Task: estimate the r2SCAN meta-GGA result for Hf0.5Zr0.5O2:Ba (6.25 cat%) in the monoclinic P21/c phase with compensating V_O on 3.12% of sites (epitaxial constraint: polar phase (001), biaxial strain -2%, orientation of lowest energy for this phase, 1 SQS, Hf15Zr15Ba2O62) (remark: not checked against measurements).
Answer: orientationally averaged static dielectric constant, clamped cell 18.5, clamped out-of-plane static dielectric constant with the long axis normal to the film and the 2-fold axis in-plane 16.6, ⟨ε∞⟩ 4.71, minimum principal value of the static relative permittivity tensor at fixed strain 15.8, intermediate principal static dielectric constant at constant strain 19.8 and maximum principal value of the clamped static dielectric tensor (constant strain) 20.0

Task: estimate the DFT (PBEsol) result for a perovskite CaTiO3 supercell of 8 formula units with 1 Ti replaced by Y and another 1 by Nb (most favorable arrangement found, cell and ions relaxed, space group P1, pseudo-cubic axes with a ≤ b ≤ c, monodomain fixed-strain response at 0 K) (remark: the same calculation in r2SCAN+rVV10 missed its lab check; the cell is polar, so this may be a frozen ferroelectric's response; r2SCAN+rVV10 overestimates undoped CaTiO3's permittivity).
Answer: average static permittivity ⟨εs⟩ 134, static dielectric constant along a 196, static εr along b 118 and c-axis static dielectric constant 88.6

Task: estimate the r²SCAN+rVV10 result for tetragonal P42/nmc HfO2 with Ce substituting 6.25% of the cations (epitaxial constraint: polar phase (111), biaxial strain +1%, orientation of lowest energy for this phase, 1 SQS, Hf30Ce2O64) (remark: this method missed its lab check; the tetragonal cell is distorted, and is tetragonal only on average; the atoms moved further after the cell was relaxed, which leaves some stress).
Answer: orientationally averaged static dielectric constant, clamped cell 42.3, static permittivity normal to the film at fixed strain, with its fourfold axis at about 55° to the film's normal 44.8, minimum principal value of the static relative permittivity tensor at fixed strain 19.1, intermediate principal static dielectric constant at constant strain 43.8 and maximum principal value of the clamped static dielectric tensor (constant strain) 64.0

Q: What does HSE06 hybrid DFT give for polar orthorhombic (Pca21) HfO2 with Sc on 6.25% of the cation sites, compensating vacancies on 1.56% of the O sites and uncompensated vacancies on 1.56% of the O sites (stress-free, one quasi-random Hf30Sc2O62 cell) (remark: not checked against measurements)?
A: The orientationally averaged static dielectric constant, clamped cell is 20.7, the ⟨ε∞⟩ is 4.52, the clamped static relative permittivity along a (long axis) is 18.2, the static dielectric tensor component ε22 at constant strain is 22.0 and the εcc(0) at fixed strain, c being the polar axis is 22.0.

Q: What does DFT-LDA give for polar orthorhombic (Pca21) HfO2 with Sn on 12.5% of the cation sites (stress-free, one quasi-random Hf28Sn4O64 cell)?
A: The orientationally averaged static dielectric constant, clamped cell is 20.9, the clamped static relative permittivity along a (long axis) is 18.5, the static dielectric tensor component ε22 at constant strain is 22.7 and the εcc(0) at fixed strain, c being the polar axis is 21.5.

Task: estimate the DFT (PBEsol) result for tetragonal (P42/nmc) ZrO2:Mg with Mg at a cation-site fraction of 3.12% and compensating V_O at an O-site fraction of 1.56% (epitaxial constraint: polar phase (001), biaxial strain -2%, orientation of lowest energy for this phase, 1 SQS, Zr31MgO63) (remark: the same calculation in r2SCAN+rVV10 missed its lab check).
Answer: orientationally averaged static dielectric constant, clamped cell 40.2, static κ normal to the film at fixed strain, in-plane fourfold axis 53.7, minimum principal value of the static relative permittivity tensor at fixed strain 20.6, intermediate principal static dielectric constant at constant strain 45.8 and maximum principal value of the clamped static dielectric tensor (constant strain) 54.3

Q: What does r2SCAN meta-GGA give for HfO2:In (6.25 cat%) in the monoclinic P21/c phase with compensating V_O on 1.56% of sites (epitaxial constraint: polar phase (111), biaxial strain +2%, orientation of lowest energy for this phase, 1 SQS, Hf30In2O63) (remark: not checked against measurements)?
A: The orientationally averaged static dielectric constant, clamped cell is 18.4, the static relative permittivity perpendicular to the film plane, strain held fixed, long axis inclined about 55° and twofold axis about 55° to the normal, the normal within the obtuse monoclinic angle is 19.0, the ⟨ε∞⟩ is 4.64, the minimum principal value of the static relative permittivity tensor at fixed strain is 15.3, the intermediate principal static dielectric constant at constant strain is 19.3 and the maximum principal value of the clamped static dielectric tensor (constant strain) is 20.4.

Q: What does r²SCAN+rVV10 give for o-ZrO2 (Pca2₁, polar) ((111)-oriented film, 0% biaxial strain) (remark: not checked against measurements)?
A: The orientationally averaged static dielectric constant, clamped cell is 25.0, the out-of-plane static dielectric constant at fixed strain is 25.1, the ⟨ε∞⟩ is 5.06, the clamped static relative permittivity along a (long axis) is 21.4, the static dielectric tensor component ε22 at constant strain is 26.9 and the εcc(0) at fixed strain, c being the polar axis is 26.7.

Task: estimate the r²SCAN+rVV10 with PBEsol's Born charges and ε∞ result for anatase TiO2 with 4 Ti replaced by Ge in a supercell of 8 formula units (SQS, no configurational averaging, zero-stress cell, space group: P2221, axes: ideal anatase, a ≤ b, single domain, strain-clamped, 0 K) (remark: this method missed its lab check).
Answer: average static permittivity ⟨εs⟩ 19.8, static dielectric constant along a 22.5, static εr along b 22.5 and c-axis static dielectric constant 14.3

Q: What does r2SCAN meta-GGA give for the P21/c monoclinic phase of Hf0.5Zr0.5O2 with Ce dopants occupying 12.5% of cation sites (epitaxial constraint: polar phase (001), biaxial strain -2%, orientation of lowest energy for this phase, 1 SQS, Hf14Zr14Ce4O64) (remark: not checked against measurements; the monoclinic phase is strongly distorted)?
A: The orientationally averaged static dielectric constant, clamped cell is 21.3, the clamped out-of-plane static dielectric constant with the long axis normal to the film and the 2-fold axis in-plane is 18.9, the ⟨ε∞⟩ is 4.95, the minimum principal value of the static relative permittivity tensor at fixed strain is 18.5, the intermediate principal static dielectric constant at constant strain is 20.1 and the maximum principal value of the clamped static dielectric tensor (constant strain) is 25.4.

Q: What does r2SCAN meta-GGA give for P42/nmc-phase Hf0.5Zr0.5O2 with 6.25% Sn cation substitution and uncompensated vacancies on 3.12% of the O sites (unstressed, disorder represented by a single Hf15Zr15Sn2O62 quasirandom cell) (remark: the same calculation in r2SCAN+rVV10 missed its lab check; the tetragonal cell is distorted, and is tetragonal only on average)?
A: The orientationally averaged static dielectric constant, clamped cell is 41.0, the minimum principal value of the static relative permittivity tensor at fixed strain is 19.3, the intermediate principal static dielectric constant at constant strain is 51.3 and the maximum principal value of the clamped static dielectric tensor (constant strain) is 52.6.

Q: What does r²SCAN+rVV10 give for HfO2:Ba (3.12 cat%) in the monoclinic P21/c phase with compensating V_O on 1.56% of sites (epitaxial constraint: polar phase (111), biaxial strain +2%, orientation of lowest energy for this phase, 1 SQS, Hf31BaO63) (remark: not checked against measurements)?
A: The orientationally averaged static dielectric constant, clamped cell is 18.5, the static relative permittivity perpendicular to the film plane, strain held fixed, long axis inclined about 55° and twofold axis about 55° to the normal, the normal within the obtuse monoclinic angle is 19.7, the ⟨ε∞⟩ is 4.70, the minimum principal value of the static relative permittivity tensor at fixed strain is 15.6, the intermediate principal static dielectric constant at constant strain is 19.7 and the maximum principal value of the clamped static dielectric tensor (constant strain) is 20.2.

Task: estimate the DFT-LDA result for anatase TiO2 with 1 In for Ti and 1 Ta for Ti in 8 formula units (lowest arrangement found, stress-free, space group P-42m, the ideal anatase cell's axes a ≤ b, single domain at 0 K and fixed strain) (remark: the same calculation in r2SCAN+rVV10 missed its lab check; functionals disagree over twofold along one direction; functionals disagree on whether it's polar; its symmetry isn't settled).
Answer: average static permittivity ⟨εs⟩ 64.1, static dielectric constant along a 86.1, static εr along b 86.1 and c-axis static dielectric constant 20.2

Task: estimate the DFT (PBEsol) result for ZrO2:Sb (18.8 cat%) in the monoclinic P21/c phase with compensating V_O on 4.69% of sites (unstressed, disorder represented by a single Zr26Sb6O61 quasirandom cell).
Answer: orientationally averaged static dielectric constant, clamped cell 23.9, minimum principal value of the static relative permittivity tensor at fixed strain 20.3, intermediate principal static dielectric constant at constant strain 24.2 and maximum principal value of the clamped static dielectric tensor (constant strain) 27.1

Q: What does HSE06 hybrid DFT give for P21/c ZrO2 with 6.25% of the cations replaced by Al and 3.12% by W (unstressed, disorder represented by a single Zr29Al2WO64 quasirandom cell)?
A: The orientationally averaged static dielectric constant, clamped cell is 19.7, the minimum principal value of the static relative permittivity tensor at fixed strain is 16.4, the intermediate principal static dielectric constant at constant strain is 20.2 and the maximum principal value of the clamped static dielectric tensor (constant strain) is 22.4.

Q: What does DFT (PBEsol) give for monoclinic (P21/c) ZrO2 with La on 6.25% of the cation sites and compensating vacancies on 1.56% of the O sites (clamped to the polar phase's (111) plane at -3% biaxial strain, in its own lowest orientation, one quasi-random Zr30La2O63 cell) (remark: not checked against measurements)?
A: The orientationally averaged static dielectric constant, clamped cell is 22.1, the εzz(0) at fixed strain, z along the film normal, long axis ≈55° and twofold axis ≈55° from z, z within its acute angle is 24.2, the ⟨ε∞⟩ is 5.31, the minimum principal value of the static relative permittivity tensor at fixed strain is 17.1, the intermediate principal static dielectric constant at constant strain is 22.4 and the maximum principal value of the clamped static dielectric tensor (constant strain) is 26.8.